First-principles data

| Crystal | Space group | Case | Method | Remark | Result |
|---|---|---|---|---|---|
| orthorhombic Fe3C2 | Cmcm | - | r2SCAN meta-GGA | doubtful | magnetic moment 0.75 Bohr magnetons per atom |
| tetragonal Pt4Cu3Sn | I4/mmm | - | r2SCAN+rVV10 | - | V/N 14.2 Å^3/atom |
| rhombohedral CdZn2S2Se | R3m | - | vdW-DF-cx | - | C33 114.8 GPa; C44 17.45 GPa; Poisson's ratio (Hill) 0.350; polycrystalline P-wave velocity 4.401 km/s; transverse acoustic velocity vT in polycrystalline form 2.114 km/s; Debye temperature from elastic constants 250.1 K |
| monoclinic Y5Nb2O12 | C2/m | -1% biaxial strain in the (001) plane | r2SCAN meta-GGA | - | V/N 13.2 Å^3/atom |
| VWMoPd | P4/nmm | - | DFT (PBEsol) | - | V/N 14.7 Å^3/atom |
| monoclinic C6H8P2O4S | P21/m | - | r2SCAN+D3(BJ) | doubtful | effective mass of electrons 3.20 m_0 |
| monoclinic C18H8N4O2 | C2/m | +2% uniaxial strain along [100], other dimensions held | SevenNet-0+D3(BJ) (machine-learned potential) | - | strain energy 0.327 meV per atom; uniaxial stress (+ tensile, − compressive) 0.537 GPa |
| GeZrO3 | R3m | - | DFT-LDA | - | heat of formation -2.77 eV atom⁻¹ |